monoclinic KNiSbO<sub>4</sub> [#5]
functional: r2SCAN+U
bulk modulus B: 75 GPa

monoclinic Li<sub>2</sub>BeSiS<sub>4</sub> [#7]
functional: r2SCAN+rVV10
bulk modulus B: 55 GPa

Na3Co2AlO6 [P-3m1]
functional: r2SCAN+U
bulk modulus B: 156 GPa

Ti2PbSi3 [Pmmn]
functional: DFT-r2SCAN
bulk modulus B: 98 GPa